Crystal, Space group, Case, Functional, Result, measured
KCuCl2, I-42d, +0.75% biaxial strain in the (001) plane, HSE06+BSE, exciton binding energy (lowest direct state) 0.700 eV; lowest dipole-allowed exciton energy 2.319 eV, -
BaSeSO₆, "R3, No. 146", +1.6% biaxial strain in the (0001) plane, HSE06+BSE, exciton binding energy (lowest direct state) 2.872 eV; lowest dipole-allowed exciton energy 3.562 eV; real part of the complex refractive index at 589 nm with excitonic effects 1.650, -
BeS, "P4/nmm, No. 129", on the lattice of BeSe, HSE06+BSE, exciton binding energy (lowest direct state) 0.527 eV; real part of the complex refractive index at 589 nm with excitonic effects 2.255, -
SrCO₃, "R3m, No. 160", -, HSE06+BSE, exciton binding energy (lowest direct state) 2.172 eV; real part of the complex refractive index at 589 nm with excitonic effects 1.762, SrCO3 (Pnma): refractive index 1.61 (at 589 nm)